Simulation summary

At the DFT-r2SCAN level, ordered Zr0.5Hf0.5O2 (P-4m2, No. 115) (at a pressure of 12 GPa) shows a hole effective mass (harmonic mean over directions) of 1.091 m0. At the DFT-PBEsol level, LuTaO4 (Cmmm, No. 65) shows a ΔE_f of -3.30 eV/atom. According to PET-OMAD-S (machine-learned potential), TaSi2C3 (P3m1) has a volume per atom of 11.6 Å³ per atom. According to DFT-PBE, Li2TaVO6 (P4/m) has a mass density of 5.307 g/cm^3, an average nearest-neighbor distance ⟨d_NN⟩ of 1.988 Å, a unit-cell parameter a of 5.264 Å, a c lattice constant of 3.859 Å and a mean V-site bond distance (CN = 6) of 1.896 Å.